Simulation summary

[r2SCAN+rVV10] α-tin(II) sulfide, (011) surface, outermost layer S, subsurface Sn: theoretical band gap energy at the crystal face = 0.98 eV
[r2SCAN] orthorhombic gallium orthoarsenate (GaAsO4) (C2221), (110) surface, outermost layer GaO, subsurface O: theoretical band gap energy at the crystal face = 3.96 eV
[r2SCAN] tetragonal lithium hexafluorostannate (Li2SnF6) (P42/mnm), (101) surface, outermost layer F, subsurface Li: theoretical band gap energy at the crystal face = 6.22 eV
[r2SCAN+U] orthorhombic VGdO3 (Pnma), (100) surface, outermost layer 2 O, subsurface Gd: theoretical band gap energy at the crystal face = 0.88 eV
[r2SCAN] orthorhombic Fe3Tl2S4 (Ibam), (110) surface, outermost layer Fe, subsurface 2 S, Tl and Fe: theoretical band gap energy at the crystal face = 0.00 eV
[r2SCAN] orthorhombic zinc monoarsenide (ZnAs) (Pbca), (001) surface, outermost layer Zn, subsurface As: theoretical band gap energy at the crystal face = 0.62 eV
[r2SCAN] orthorhombic Sr2BN2F (Pnma), (210) surface, outermost layer N, subsurface F: theoretical band gap energy at the crystal face = 2.58 eV
[r2SCAN+rVV10] monoclinic C6H16Ag2Cl4N2 (P21/c), (001) surface, outermost layer Cl, subsurface H: theoretical band gap energy at the crystal face = 3.41 eV
[r2SCAN+rVV10] cubic cesium hexachlorogermanate (Cs2GeCl6) (Fm-3m), (111) surface, outermost layer Cs, subsurface 3 Cl: theoretical band gap energy at the crystal face = 2.52 eV
[r2SCAN] triclinic ordered In0.5Ga1.5O3 (P-1), (011) surface, outermost layer Ga, subsurface O: theoretical band gap energy at the crystal face = 2.21 eV
[r2SCAN] calcite-type scandium borate, (01-12) surface, outermost layer a half-occupied layer of BO, subsurface O: theoretical band gap energy at the crystal face = 4.34 eV
[r2SCAN+rVV10] orthorhombic SnAg2Se2S (Cmc21), (100) surface, outermost layer Se, subsurface Ag: theoretical band gap energy at the crystal face = 0.23 eV
[r2SCAN] stannite CCdTS (I-42m), (102) surface, outermost layer 2 S, subsurface Cu2CdSn: theoretical band gap energy at the crystal face = 0.00 eV
[r2SCAN] Ag2PdP2O7 (C2/c), (110) surface, ending in O (out of 3 O) over O, AgP, O, 2 O (out of 3 O) and P: theoretical band gap energy at the crystal face = 1.56 eV
[r2SCAN] CaAlSiO4F (C2/c), (100) surface, ending in O over O and CaAlSiF: theoretical band gap energy at the crystal face = 5.14 eV
[r2SCAN+rVV10] monoclinic C8H10BaN2O7 (C2/c), (11-1) surface, outermost layer H2O (out of CH4O2N), subsurface CH, C (out of CO), O (out of CO), H, BaCO, CH2ON (out of CH4O2N) and CON: theoretical band gap energy at the crystal face = 3.74 eV
[r2SCAN+U] CsFe3(SeO3)2F6 (P-3m1), (0001) surface, ending in half a plane of Cs over 3 O: theoretical band gap energy at the crystal face = 2.61 eV
[r2SCAN] Sc6IrO12 (R-3), (11-20) surface, ending in Sc over O: theoretical band gap energy at the crystal face = 0.76 eV
[r2SCAN+U+rVV10] NaMo6Cl13 (P-1), (100) surface, ending in Na over Cl: theoretical band gap energy at the crystal face = 3.08 eV
[r2SCAN] orthorhombic TiLu2O5 (Pnma), (001) surface, outermost layer LuO, subsurface O: theoretical band gap energy at the crystal face = 3.01 eV
[r2SCAN] trigonal barium cadmium tantalate (Ba3CdTa2O9) (P-3m1), (10-10) surface, outermost layer a half-occupied layer of BaCdO, subsurface 2 O: theoretical band gap energy at the crystal face = 2.94 eV
[r2SCAN+rVV10] orthorhombic Ba3SiS5 (Pnma), (100) surface, outermost layer Ba, subsurface S and 2 S: theoretical band gap energy at the crystal face = 2.69 eV
[r2SCAN+rVV10] monoclinic Bi2LaSrS6 (P21/c), (011) surface, outermost layer S, subsurface S and Bi: theoretical band gap energy at the crystal face = 0.52 eV
[r2SCAN+U+rVV10] monoclinic Mo2KO2Cl7 (C2/c), (010) surface, outermost layer KCl3, subsurface 2 Cl and O2Cl2: theoretical band gap energy at the crystal face = 2.55 eV
[r2SCAN] Re3S4Br (P21/c), (001) surface, ending in Br over S, ReS2 and 2 Re: theoretical band gap energy at the crystal face = 1.54 eV
[r2SCAN] ThGeO4 (I41/amd), (100) surface, ending in O over ThGeO2: theoretical band gap energy at the crystal face = 4.41 eV
[r2SCAN] CuCdVO4 (Cmcm), (100) surface, ending in O over CuCdVO2: theoretical band gap energy at the crystal face = 0.43 eV
[r2SCAN] NaPrTiO4 (P4/nmm), (001) surface, ending in Na over O (remark: 4f levels left out): theoretical band gap energy at the crystal face = 3.03 eV
[r2SCAN+U] orthorhombic nickel sulphate (NiSO4) (Cmcm), (110) surface, outermost layer O, subsurface S and 2 O: theoretical band gap energy at the crystal face = 2.57 eV
[r2SCAN] CuAlSeS (Cc), (010) surface, ending in AlSeS over Cu: theoretical band gap energy at the crystal face = 1.71 eV
[r2SCAN+U] CrP3O9 (P21/c), (010) surface, ending in O over PO: theoretical band gap energy at the crystal face = 2.65 eV
[r2SCAN] K2PbO2 (P-1), (01-1) surface, ending in 2 K over K2PbO3: theoretical band gap energy at the crystal face = 2.22 eV